DFT results

| compound | space group | case | theory | remark | result |
|---|---|---|---|---|---|
| Co2Ga2Ge | P-3m1 | - | PBEsol+DMFT | - | theoretical bandgap energy 0.00 eV |
| rhombohedral CB4Cl6O | R3m | at 1 GPa | HSE06+D3 | - | volumetric change -10.60 % |
| orthorhombic InRhMg2 | Cmcm | strained +3.6% in shear between [001] and [010] | vdW-DF3-opt1 | - | density of states within about 0.2 eV of the Fermi energy 0.437 states/eV per atom |
| orthorhombic CdZr3C | Cmcm | - | TM | doubtful: it includes the strain energy of another functional's geometry | E_f -0.51 eV atom⁻¹ |